First-principles data

With r²SCAN on HSE06 geometries, we obtain for Rh substituting for Ti in rutile (titanium dioxide) (charge +2, spin 3/2, about C2 symmetry, nucleus: Rh with 6 O at 1.82 to 1.97 Å, part of the defect and with the most spin) (remark: transition-metal guests' couplings missed their lab check; the ground state is unsure; the orbital term is left out, and may be large) a Fermi contact hyperfine coupling of ¹⁰³Rh of 27.2 MHz and an anisotropic ¹⁰³Rh hyperfine constant b (A∥ = a + 2b) of 1.02 MHz.